Simulation summary

compound & symmetry & case & method & isotropic hyperfine parameter a for ¹¹B [MHz] & b(¹¹B) (A∥ = a + 2b) [MHz] & ¹¹B quadrupolar coupling constant C$_Q$ [MHz] & N↑ − N↓ in the atom's Voronoi cell [electrons] \\
\hline
h-BN & P63/mmc & C on B's site next to a vacancy of N, at the measured lattice, charge +1, spin 1/2, about C2v symmetry, nucleus: B with 3 N at 1.42 to 1.44 Å, 4.59 Å from the atom with the most spin & PBEsol on HSE06 geometries & 8.81 & 0.97 & 3.64 & 0.002 \\